Computed values

Mg2GeO4 (magnesium orthogermanate) (space group Fd-3m) / AM05 / hole mass (harmonic mean over directions): 0.916 m_e
ilmenite-type CuVO3 (space group R-3) / PBEsol (remark: doubtful) / hole mass (harmonic mean over directions): 2.373 m_e
Sn2SiGeS4Se4 (space group P-1) / r²SCAN+D3(BJ) / hole mass (harmonic mean over directions): 0.455 m_e / energy of mixing from SnGeS2Se2 and SnSiS2Se2 in the C2/m structure: -1.524 meV/atom
GeBiTe3 (space group P-31m), 2D form, N = 2 layers / r²SCAN+D3(BJ)-ATM / hole mass (harmonic mean over directions): 0.583 m_e
Mo4S5Se2Te (space group Pm) / SCAN+rVV10 / hole mass (harmonic mean over directions): 0.953 m_e
In4GaP5 (space group I-4m2) / r2SCAN / hole mass (harmonic mean over directions): 0.184 m_e
BaSr2Mg3O6 (space group C2) / WC / hole mass (harmonic mean over directions): 2.774 m_e / energy of mixing from BaMgO2 and SrMgO2 in the P3121 structure: 2.889 meV/atom
CsNa2Li3Bi2 (space group P3m1) / TASK / hole mass (harmonic mean over directions): 0.640 m_e
MgAg2GeO4 (space group I-4) / r2SCAN (remark: doubtful) / hole mass (harmonic mean over directions): 2.677 m_e
Ti4CoIr3As4 (space group P-43m) / r2SCAN / hole mass (harmonic mean over directions): 0.480 m_e / shear modulus (Hill average): 76.12 GPa / Young's modulus (Hill average): 200.4 GPa / energy of mixing from TiIrAs and TiCoAs in the F-43m structure: 17.21 meV/atom / Poisson's ratio (Hill average): 0.317 / longitudinal speed of sound in a polycrystal: 5.477 km/s
CaZrAs2O8 (space group C2/m) / BEEF-vdW (remark: doubtful) / hole mass (harmonic mean over directions): 2.627 m_e
YSO (space group Cmce) / LDA / hole mass (harmonic mean over directions): 0.587 m_e
CsRbSrSe2O8 (space group R3m) / r2SCAN (remark: doubtful) / hole mass (harmonic mean over directions): 7.855 m_e
Zr6MoWN12 (space group Cm) / r2SCAN / hole mass (harmonic mean over directions): 1.714 m_e / energy of mixing from Zr3WN6 and Zr3MoN6 in the Cmc21 structure: 0.083 meV/atom
MgCd4Se2Te3 (space group R3m) / LDA / hole mass (harmonic mean over directions): 0.199 m_e
Li2TlAsI6 (space group R-3) / MS2 / hole mass (harmonic mean over directions): 0.562 m_e
Cs5H4Br (space group C2/m) / r²SCAN+D3(BJ) (remark: doubtful) / hole mass (harmonic mean over directions): 1.763 m_e
CdMg2Zn2O5 (space group C2) / N12 / hole mass (harmonic mean over directions): 0.961 m_e / median energy of the optical transitions: 7.786 eV / energy of mixing from CdZn4O5 and CdMg4O5 in the I-4 structure: -5.177 meV/atom
Cd3Zn2TeSe4 (space group Cm) / r2SCAN (remark: doubtful) / hole mass (harmonic mean over directions): 0.276 m_e
Ba3WO6 (tribarium tungstate) (space group R-3) / PBEsol (remark: doubtful) / hole mass (harmonic mean over directions): 3.902 m_e
Cs3Ag2Cl3IBr (space group I-4m2) / mTASK / hole mass (harmonic mean over directions): 0.866 m_e
GaSe2 (space group P-1), 2D form, N = 2 layers / LDA / hole mass (harmonic mean over directions): 1.097 m_e
ScAlCl6 (space group R3) / r²SCAN+D3(BJ) (remark: doubtful) / hole mass (harmonic mean over directions): 2.145 m_e
SrCaO4 (space group C2/m) / r2SCAN (remark: doubtful: it relaxed to a cell whose proportions differ from the given one's by over 8%) / hole mass (harmonic mean over directions): 2.590 m_e